Calculated properties

Al4Sb3As (space group P-43m) | B3PW91 (remark: doubtful: it includes the strain energy of another functional's geometry) | energy of mixing from AlSb and AlAs in the F-43m structure 27.57 meV/atom